First-principles data

HfZrO4 (space group P212121) by LAK (remark: doubtful: it includes the strain energy of another functional's geometry) → energy of mixing from HfO2 and ZrO2 in the Pbca structure 1.297 meV/atom